Computed values

1. BiSbS3 (space group C2), +2% biaxial strain in the (001) plane: PBEsol distance from Bi to its farthest first-shell neighbor 2.890 Å, lattice strain Δd/d_0 of the (001) planes -0.446 %
2. CuBiSe2 (space group Pmmn), +0.8% biaxial strain in the (010) plane: PBE+D3(BJ) distance from Bi to its farthest first-shell neighbor 3.059 Å
3. Bi₂Sb₂Se₃Te₃ (space group Cm), at 3 GPa: PBE+D3(BJ) distance from Bi to its farthest first-shell neighbor 3.207 Å, volumetric strain -6.055 %
4. monoclinic barium bismuth oxide (space group C2/m), (001) biaxial strain, ε = +0.5%: r2SCAN distance from Bi to its farthest first-shell neighbor 2.309 Å, lattice strain Δd/d_0 of the (001) planes -0.477 %
5. Bi₂Se₃O₁₀ (space group C2/c), (001) biaxial strain, ε = -2.4%: PBE distance from Bi to its farthest first-shell neighbor 2.295 Å, lattice strain Δd/d_0 of the (001) planes 0.845 %
6. In₂Al₂PBi₃ (space group Pmm2): PBEsol distance from Bi to its farthest first-shell neighbor 2.876 Å
7. TaBiV₂O₁₀ (tantalum bismuth vanadium oxide) (space group Pm), at 2 GPa: PBE distance from Bi to its farthest first-shell neighbor 2.307 Å, volumetric strain -1.716 %
8. In₃PAsBi (space group Pm), (001) biaxial strain, ε = -1.6%: PBE distance from Bi to its farthest first-shell neighbor 2.916 Å, lattice strain Δd/d_0 of the (001) planes 0.959 %
9. kyawthuite (BiSbO4) (space group C2/c), +1% biaxial strain in the (001) plane: PBEsol distance from Bi to its farthest first-shell neighbor 2.312 Å, lattice strain Δd/d_0 of the (001) planes -1.091 %
10. Bi4PO4Cl (space group C2/m), -3% biaxial strain in the (001) plane: PBE distance from Bi to its farthest first-shell neighbor 2.413 Å, lattice strain Δd/d_0 of the (001) planes 2.120 %
11. Ba2BiTaO6 (space group C2/m), -1.5% biaxial strain in the (100) plane: PBEsol distance from Bi to its farthest first-shell neighbor 2.370 Å, lattice strain Δd/d_0 of the (100) planes 1.063 %
12. Pb₂BiTaO₆ (lead bismuth tantalum oxide) (space group Pmm2), at 3 GPa: rev-vdW-DF2 distance from Bi to its farthest first-shell neighbor 2.335 Å, volumetric strain -4.874 %
13. bismuth orthophosphate (space group Cmcm): PBEsol distance from Bi to its farthest first-shell neighbor 2.670 Å
14. BiNbBr₈ (bismuth niobium bromide) (space group C2/m), (001) biaxial strain, ε = -1.5%: PBE+D3(BJ) distance from Bi to its farthest first-shell neighbor 2.891 Å, lattice strain Δd/d_0 of the (001) planes 1.038 %
15. NaScBi₂Sb₂ (sodium scandium bismuth antimonide) (space group Amm2): PBE distance from Bi to its farthest first-shell neighbor 3.551 Å
16. bismuth indate (space group Pnma), (001) biaxial strain, ε = +3%: PBE distance from Bi to its farthest first-shell neighbor 2.288 Å, lattice strain Δd/d_0 of the (001) planes -2.684 %
17. MgBi₂SnO₆ (magnesium bismuth tin oxide) (space group Cm), at 2.5 GPa: PBE distance from Bi to its farthest first-shell neighbor 2.578 Å, volumetric strain -3.188 %
18. dibismuth triselenide (space group Pnma), at 3 GPa: LDA distance from Bi to its farthest first-shell neighbor 3.214 Å, volumetric strain -5.605 %
19. GeBiSbTe₄ (space group P2), (001) biaxial strain, ε = +2.4%: PBE distance from Bi to its farthest first-shell neighbor 3.537 Å, lattice strain Δd/d_0 of the (001) planes -2.070 %
20. MgBi₂TiO₆ (magnesium bismuth titanium oxide) (space group R3̄), +1.5% biaxial (0001) strain at constant perpendicular cell length: PBEsol (remark: doubtful) distance from Bi to its farthest first-shell neighbor 2.404 Å
21. BiSeCl (space group Pnma), at 3 GPa: PBE (remark: doubtful: the cell's symmetry or starting geometry may have kept it from a lower structure) distance from Bi to its farthest first-shell neighbor 2.910 Å, volumetric strain -16.48 %
22. LiBi₈InTe₁₄ (lithium bismuth indium telluride) (space group P2/m), under uniaxial strain of -4.5% in the [010] direction: PBE+D3(BJ) distance from Bi to its farthest first-shell neighbor 3.289 Å, mean ε_trans 1.433 %
23. demicheleite-(Br) (bismuth thiobromide) (space group Pnma), under uniaxial strain of +1.5% in the [010] direction: PBE+D3(BJ) distance from Bi to its farthest first-shell neighbor 3.047 Å, mean ε_trans -0.577 %
24. Mg₃AsBi (space group Cmme), at 1 GPa: PBE distance from Bi to its farthest first-shell neighbor 3.074 Å, volumetric strain -2.663 %